Ca4ZrTa3N8 in R-3m / DFT-r2SCAN / E$_{form}$ -1.52 eV per atom
In$_{3}$La$_{2}$Sn$_{3}$ in Pmmm, no. 47 / DFT-r2SCAN / E$_{form}$ -0.60 eV per atom
AgAu$_{2}$Ga in P4/mmm, no. 123 / DFT-r2SCAN / interband contribution to ε$_{2}$ at 3 eV 5.6 / interband contribution to ε$_{2}$ at 5 eV 4.4
F$_{12}$FeSb$_{2}$ in P$\bar{1}$, no. 2 / r²SCAN+U+rVV10 / valence band DOS mass 18 m_e / valence band effective density of states N$_{v}$ at 300 K 1.9e+21 cm⁻³ / spacing between the uppermost valence band and the next one of like spin 2.06 eV